a free-standing (101) film of 2 cation layers cut from tetragonal (P42/nmc) Hf0.5Zr0.5O2 (indexed on a 3.6 × 3.6 × 5.2 Å cell, Hf and Zr in alternate planes, with 4 × (O replaced by 2 F) on each face per 45 Å² cell) was studied in r²SCAN+rVV10 (remark: not checked against measurements; the film left that phase as it relaxed, and what it became depends on the search; the phase may yet survive in DFT), where its mean bond length of F bound to 1 cation (inside the film) equals 2.17 Å, its mean Bader charge of F bound to 1 cation (inside the film) equals -0.82 e, its mean bond length of F bound to 2 cations (inside the film) equals 2.27 Å and its mean Bader charge of F bound to 2 cations (inside the film) equals -0.81 e. a freestanding (101)-oriented HfO2 thin film 4 cation layers thick, cut from the ferroelectric orthorhombic Pca2_1 phase (P along c, 1 F⁻ adsorbed on the P+ surface and 1 F substituting for O on the P− surface per 36 Å²) was studied in r²SCAN+rVV10 (remark: not checked against measurements), where its mean bond length of F bound to 1 cation (at the polarization's negative face) equals 1.91 Å, its mean Bader charge of F bound to 1 cation (at the polarization's negative face) equals -0.70 e, its avg. O bond length (O CN = 3, negative polar face) equals 2.11 Å and its average partial charge (Bader) of O with cation coordination number 3 at the negative polar surface equals -1.31 e. Within r²SCAN+rVV10, a free-standing (101) film of 8 cation layers cut from polar orthorhombic (Pca21) ZrO2 (polar axis c, with 1 × (O replaced by 2 F) on each face per 37 Å² cell, faces named by its polarization as cut) (remark: not checked against measurements; the film left that phase as it relaxed, and what it became depends on the search) is found to have a mean bond length of F bound to 1 cation (at the polarization's negative face) of 1.92 Å, a mean Bader charge of F bound to 1 cation (at the polarization's negative face) of -0.70 e, an avg. F bond length (F CN = 2, negative polar face) of 2.20 Å, an average partial charge (Bader) of F with cation coordination number 2 at the negative polar surface of -0.78 e, an avg. O bond length (O CN = 3, negative polar face) of 2.11 Å and an average partial charge (Bader) of O with cation coordination number 3 at the negative polar surface of -1.30 e.